At the r²SCAN+rVV10 level, Tl3PO4 in Imm2 shows a net magnetic moment μ of 0.00 Bohr magnetons per atom.
At the HSE06 level, BaZn3V2O8(OH)2 in R-3m, No. 166 shows a calculated smallest direct gap of 4.84 eV.
According to r²SCAN+rVV10, RbFeSe2 in I-42d, No. 122 has a calculated smallest direct gap of 1.20 eV.
At the GW (G0W0@r²SCAN) level, KMgHF2 in P4/mmm, No. 123 (start: r²SCAN) shows a calculated E_g of 9.68 eV.
Experiment gives ZnO (wurtzite, P63mc) an electron mass of 0.27 m_e and a hole mass of 0.59 m_e. At the r2SCAN level, rock-salt ZnO shows a DOS effective mass of electrons m_de of 0.22 m0, a lightest principal electron mass of 0.22 m0, an electron effective mass in the heaviest direction of 0.22 m0, a CB to CB+1 separation ΔE at the CBM k-point of 5.00 eV, a DOS effective mass m_d* for holes of 9.06 m0 and an effective hole mass m_h* along the direction of smallest mass of 0.95 m0.
According to r2SCAN, Tl3NbO4 in P6_3, No. 173 has a crystal density of 6.48 g/cm^3, a formation energy with respect to competing phases of -28 meV/atom and a cohesive energy E_c of 4.74 eV atom⁻¹.
According to r²SCAN+rVV10, Cs2GaSbCl6 in Fm-3m, No. 225 has a hole effective mass in the heaviest direction of 0.07 m0, a splitting between the top two valence bands at the VBM of 3.00 eV, a smallest splitting between the lowest and next conduction bands near the conduction band minimum of 0.00 eV, a minimum VB1–VB2 splitting over states near the VBM of 3.00 eV, a heaviest directional mass among electrons and holes of 0.35 m0 and a DOS effective mass (electron or hole, whichever is larger) of 0.98 m0.
As measured, Th3B2C3 (P2/m) has a density of 9.94 g/cm³ (from unit cell). At the r2SCAN level, Th3B2C3 in P2/m, No. 10 shows a crystal density of 9.66 g/cm^3, a formation energy with respect to competing phases of 3 meV/atom, a cohesive energy E_c of 7.17 eV atom⁻¹ and a total DOS at the Fermi energy of 0.30 per eV per atom.
According to PBEsol, Reuss's bound at 300 K, ErTl3 in Pm-3m, No. 221 has a PBEsol Reuss bulk modulus K_R at 300 K of 53 GPa.
According to r²SCAN+rVV10, Cs2KZnH5 in I4/mcm has a V/N of 21.1 Å³ per atom.
At the a constant relaxation time in PBE with spin-orbit coupling level, CaNd3ON3 in P4/mmm, No. 123 (temperature: 600) shows an undoped Seebeck coefficient at 600 K of -32 uV/K.
At the r2SCAN level, ZrNiB2 in Pnma, No. 62 shows a net magnetic moment μ of 0.00 Bohr magnetons per atom.
At the r2SCAN level, FeNiSb2 in P-3m1, No. 164 shows a v_F (rms) of 4.80 10⁵ m/s.
At the r²SCAN+rVV10 level, Li2SeCl6 in P-31m, No. 162 shows a V/N of 21.8 Å³ per atom.
According to r²SCAN+rVV10, orthorhombic ZnSb has an electric field gradient V_zz at the Sb site of 20.44 10²¹ V/m², an asymmetry parameter of the electric field gradient at the antimony site of 0.55 and a max ν_NQR(¹²¹Sb) of 76.43 MHz.
According to r2SCAN, BaMo2N4 in P6322 has a crystal density of 5.11 g/cm^3, a cohesive energy E_c of 5.36 eV atom⁻¹ and a total DOS at the Fermi energy of 0.282 per eV per atom.
At the r2SCAN level, AcGaO3 in Pm-3m shows a bulk modulus B_0 of 191 GPa.
At the a calculation of effective masses (r²SCAN on HSE06's structure, without spin-orbit coupling) level, PbAs2O6 in P-31m, No. 162 shows an effective hole mass m_h* along the direction of smallest mass of 0.39 m0, a hole effective mass in the heaviest direction of 0.98 m0, a splitting between the top two valence bands at the VBM of 1.48 eV, a smallest splitting between the lowest and next conduction bands near the conduction band minimum of 2.09 eV and a minimum VB1–VB2 splitting over states near the VBM of 1.27 eV.
At the rev-vdW-DF2 level, SnBr2 in Pnma, No. 62 shows a V/N of 30.6 Å³ per atom.
According to PBEsol with the coupling to phonons, NbS in P-6m2, No. 187 has a linear specific heat coefficient of 7.59 mJ/(mol K²).
According to r²SCAN+rVV10, RbMgHF2 in Pmma, No. 51 has a heat of formation of -2.50 eV atom⁻¹.
According to r2SCAN, CsBiGe2O6 in Pm, No. 6 has a V/N of 17.6 Å³ per atom.
At the r2SCAN level, Li2V8Au3H7 in I-4m2, No. 119 shows a heat of formation of -0.20 eV atom⁻¹.
At the r2SCAN level, Ca3Rh(CN)3 in P6_3/m, No. 176 (temperature: 300) shows a phonon mean free path at which the normalized cumulative κ_L reaches 0.5 (BTE with r2SCAN, T = 300 K) of 15.8 nm.
At the r²SCAN+D3 level, Y(NH2)3 in P6_3, No. 173 shows a V/N of 10.6 Å³ per atom.
According to isotropic Eliashberg theory in PBEsol, Th2Ag2TlPb in P3m1, No. 156 has an isotropic Eliashberg T_c of 0.1 K.
At the r²SCAN+U+rVV10 level, Rb2AgMnCl6 in Fm-3m, No. 225 shows a heat of formation of -1.62 eV atom⁻¹.
At the HSE06 level, Li3BaCd2P3 in R3m, No. 160 shows a calculated smallest direct gap of 1.38 eV.
At the at 1064 nm, r²SCAN carried to HSE06's gap by Miller's rule level, CsHg(CO3)F in P-6, No. 174 (wavelength: 1064) shows an effective nonlinear optical coefficient at 1064 nm maximized over phase-matching directions of 5.93 pm/V, a nonlinear optical figure of merit d²/n³ for phase matching at 1064 nm of 6.992 pm²/V², a powder d_eff (λ = 1064 nm) of 4.95 pm/V and a d_max at 1064 nm for E(2ω) ∥ E(ω) of 7.18 pm/V.
According to r2SCAN, MnNiCuGe2 in Pmma, No. 51 has a maximum local magnetic moment of 3.60 μB, a saturation magnetization of 0.60 T, a Fermi-level spin polarization magnitude of 15 % and a FM stabilisation energy against the most favourable competing order of 5 meV per magnetic atom.
According to PBEsol, Ti2NbAl in Fm-3m, No. 225 has an isochoric thermal pressure coefficient γ_V at 300 K calculated with PBEsol of 3.31 MPa/K.
According to r2SCAN, ThBe2H2 in P-3m1, No. 164 has a phonon-limited resistivity at 300 K along the most conductive direction (r2SCAN) of 15.50 μΩ·cm, a resistivity ratio of the least conductive to the most conductive direction at the r2SCAN level of 1.68, an electrical resistivity due to phonon scattering at 77 K, calculated with Ziman's formula and the r2SCAN functional of 1.71 μΩ·cm, a temperature coefficient of resistivity (TCR) due to electron-phonon scattering at 300 K of 0.49 % per K, a τ_Drude (300 K, r2SCAN) of 50.7 fs and a plasma energy ħω_p (r2SCAN) of 2.13 eV.